DFT results

DFT-r2SCAN run on SrCaAuAl (Amm2, no. 38) finished: imaginary dielectric function ε2 (interband only) at 3 eV = 5.0, imaginary dielectric function ε2 (interband only) at 5 eV = 4.3
r2SCAN+rVV10 run on La3As2Se (P-3m1, no. 164) finished: imaginary dielectric function ε2 (interband only) at 3 eV = 6.0, imaginary dielectric function ε2 (interband only) at 5 eV = 7.5